Simulation summary

| Compound | Symmetry | Method | Remark | Elastic modulus C11 [GPa] | Elastic modulus C12 [GPa] | Elastic modulus C13 [GPa] | Elastic modulus C33 [GPa] | Elastic modulus C44 [GPa] |
|---|---|---|---|---|---|---|---|---|
| Ni2Sn3 | R-3c | r2SCAN meta-GGA | doubtful: the cell is unstable against strain in DFT | 92.56 | 110.1 | 84.66 | 121.1 | 38.82 |